* NbAl₃ [I4/mmm], Ir_Nb defect: optB86b-vdW on r²SCAN geometries (remark: not checked against measurements) solution energy (against bulk Ir and bulk Nb) 0.50 eV
* ferroelectric orthorhombic HfO₂, C_O–Va_O pair, charge +1, spin 1/2, on the O site with 4 Hf at a mean 2.18 Å and the O site with 4 Hf at a mean 2.18 Å, about C1 symmetry, nucleus: Hf with 6 O at 2.06 to 2.34 Å and 1 C at 2.44 Å, 2.44 Å from the atom with the most spin: r²SCAN on HSE06 geometries (remark: this charge is never the stable one; the electron may be partly the host's own) net spin on the atom (in its Voronoi cell) 0.038 electrons
* H₂O* → OH* + H*, Ru(0001), 1.9 chd nm⁻² precoverage, 1.59 nm² cell, chd: 1,3-cyclohexadiene: harmonic transition-state theory on rev-vdW-DF2 (remark: this method missed its lab check on clean surfaces' barriers) log10 of the forward rate constant in s⁻¹ (200 °C) 8.2, log10 of the forward rate constant in s⁻¹ (300 °C) 9.0, log10 of the forward rate constant in s⁻¹ (400 °C) 9.6, log10 of the backward rate constant in s⁻¹ (300 °C, per site at unit coverages) 3.5
* NiSi₂(111) surface reaction SiH₃CH₃* → SiH₂CH₃* + H* (Si-terminated slab, 15.6 at./nm² of preadsorbed Si), lateral cell area: 1.15 nm²: RPBE//rev-vdW-DF2 (remark: the reactant is unbound in this method, so this means little) activation barrier from the adsorbed reactant 1.01 eV
* vapor-phase conversion of Sn(CH₃)₄ and SiH₂Cl₂ into Sn(CH₃)₃Cl and SiH₂ClCH₃ by exchange of ligands: transition-state theory with Eckart tunneling on PW6B95-D3(BJ)//ωB97X-D3(BJ) (remark: not checked against measurements; part of the path wasn't followed, so the barrier may be higher) log10 of the rate constant in cm³ molecule⁻¹ s⁻¹ (100 °C, high-pressure limit) -34.8, log10 of the rate constant in cm³ molecule⁻¹ s⁻¹ (200 °C, high-pressure limit) -30.6, log10 of the rate constant in cm³ molecule⁻¹ s⁻¹ (300 °C, high-pressure limit) -27.8, log10 of the rate constant in cm³ molecule⁻¹ s⁻¹ (400 °C, high-pressure limit) -25.8
* BN [F4̄3m], Moᵢ migration, path: the lowest for long-range travel, charge +2: DFT (PBEsol) (remark: a rival form or path lies close; not checked against measurements) migration volume (positive if pressure raises the barrier) -3.4 Å³, slope of the migration barrier with tensile biaxial strain in the (001) plane (minimum over orientations) 74 meV/%, slope of the migration barrier with tensile biaxial strain in the (001) plane (maximum over orientations) 200 meV/%, slope of the migration barrier with tensile strain under uniaxial stress along [110] (minimum over orientations) -24 meV/%, slope of the migration barrier with tensile strain under uniaxial stress along [110] (maximum over orientations) 220 meV/%
* the reaction CHCCO* → CHC* + CO* on Rh(100): rev-vdW-DF2 (remark: not checked against measurements) reaction energy (each species adsorbed separately) -0.96 eV
* F–Si(100)(2×1) with one Si–F bond per dimer atom, C atom (in C2H6N; bonded to 3 H and N; one of 2 alike) of reacted Ta(NMe2)5 (split into C8H24FN4Ta (with F from the slab, with no bond to the surface) and C2H6N (on Si)), adsorbate coverage of 0.85 per nm²: PBEsol ΔSCF on r²SCAN+rVV10 geometries (remark: not checked against measurements; other products may be lower) core-level C 1s binding-energy shift (relative to C bonded to 3 H and N in gaseous Ta(NMe2)5) 0.45 eV